Simulation summary

formula, symmetry, functional, result
Ta2Nb2V7Ge, P-3m1, DFT-r2SCAN, enthalpy of formation -0.2 eV/atom
HgPb, P63/mmc, DFT-r2SCAN, bulk modulus B 40 GPa
ZnSnP2 (zinc tin phosphide), P-4m2, r2SCAN+rVV10, magnetization M 0.0 μB per atom
Mg2ZrIr, Fm-3m, DFT-r2SCAN, enthalpy of formation -0.2 eV/atom